DFT results

compound	symmetry	method	result
GdBiF6	Pmc21	r²SCAN	net magnetization 0.88 μ_B/atom
LaAuO2(SeO4)	P-1	an optimally tuned hybrid (PBE-based, with a spin-orbit correction)	theoretical lowest direct band gap minus fundamental band gap from the optimally tuned hybrid 0.10 eV
AlCrSe3	Pnma	GGA-PBE	mass density 4.31 g cm⁻³; formation energy with respect to competing phases -20 meV atom⁻¹; cohesive energy of the solid 3.80 eV/atom
Li5NCl2	R-3m	r²SCAN	ε_∞ (r2SCAN) 3.39
Rb2K4O3	I4/mmm	r²SCAN	mass density 3.03 g cm⁻³; formation energy with respect to competing phases 8 meV atom⁻¹; cohesive energy of the solid 2.61 eV/atom
tetragonal Sr2MgMoO6	-	r2SCANh	net magnetization 0.00 μ_B/atom
AgCoSeCl	I212121	r2SCANh	net magnetization 0.00 μ_B/atom
CdGa2Te2Se2	C2	r²SCAN	ΔH_f -0.60 eV/atom